Computed values

When Ge10Sn3SiC2 (space group Cm) is calculated with OFR2, the density of states within about 0.4 eV of the Fermi energy is 0.153 states/eV per atom.
We ran WC on Li7Cu (space group Fm-3m, #225) and found that its density of states within about 0.2 eV of the Fermi energy is 0.436 states/eV per atom.
When Mg2Hf2Pt4SbAs3 (space group C2, #5) is calculated with SevenNet-l3i5 (machine-learned potential), the average volume per atom is 20.2 A^3/atom.
We ran MS-B86bl on CoIr3 (space group Pm-3m) and found that its density of states within about 0.2 eV of the Fermi energy is 1.301 states/eV per atom and its ⟨v_F⟩ is 4.269 10⁵ m/s.
We ran PBEsol+SOC on BaFeIrO6 (space group P312) (at 1.5 GPa) and found that its highest spin magnetic moment among all atomic sites is 1.578 μB and its largest magnitude of the atomic orbital moment μ_L is 0.061 μB.
When TaRh3 (space group P63/mmc, #194) (in the TaCo3 lattice) is calculated with SG4, the density of states within about 0.2 eV of the Fermi energy is 0.450 states/eV per atom.
When ScZr2NbC4 (space group P-1, #2) is calculated with PET-OMAD-S (machine-learned potential), the isotropic aggregate V_S is 4.892 km/s and the Debye temperature from elastic constants is 701.5 K.
We ran HSE06 on PbZn2Se2Te (space group P3m1, #156) and found that its density ρ is 5.832 g/cc, its mean distance to the closest neighbouring atom is 2.611 Å, its a-axis lattice constant is 4.180 Å, its unit-cell edge length c is 23.47 Å and its mean bond length between the Pb site and its 4 nearest neighbours is 3.022 Å.
When mercurous iodide (space group P63mc, #186) (at a pressure of 0.5 GPa) is calculated with r2SCAN+D4, the enthalpy difference with respect to the I4/mmm structure is 326.3 meV/atom.
We ran WC on Au2CuP (space group P4/mmm, #123) (remark: doubtful) and found that its ⟨v_F⟩ is 6.843 10⁵ m/s.
We ran MACE-MPA-0 (machine-learned potential) on LuAsO3 (space group R3m) and found that its formation energy is -2.62 eV/atom.
When PbHg3SSe3 (space group P3m1) is calculated with HSE06, the electron effective mass m* is 0.12 m_e.